Formula  Space group  Case  experimental value  Functional  Remark  Result
ScPd2CuGa2  P-3m1  -  -  N12  -  computed band-gap energy 0.00 eV
Ca2SbN3  C2/c  -  -  PBEsol  -  V/N 15.7 Å³ per atom
TiSi2C3  I-4m2  +1.5% uniaxial strain along [001], other dimensions held  -  r²SCAN  -  computed lowest direct band-gap energy E_dir 1.123 eV
WMo2Cr  F-43m  -1.5% (001) biaxial strain  -  MACE-MPA-0 (machine-learned potential)  -  lowest zone-center optical phonon frequency (negative if imaginary) 179.8 cm-1
Na2AgCl3  Immm  (001) plane strained biaxially by +2%, remaining dimensions unchanged  -  HSE06  without LO-TO splitting  highest Γ-point phonon frequency 158 cm-1
NaLi2TaO4  C2/m  -  -  PBEsol  -  V/N 10.9 Å³ per atom
HfTaSi  Ima2  -  -  PET-OMat-S (machine-learned potential)  -  Debye temperature from elastic constants 368.1 K
tetradymite-type Bi2Te2Se  R-3m  -1.5% uniaxial strain along [1-100]  unstrained Bi2Te2Se (R-3m): band gap = 0.3 eV  GW (G₀W₀@r²SCAN)  -  computed lowest direct band-gap energy E_dir 0.711 eV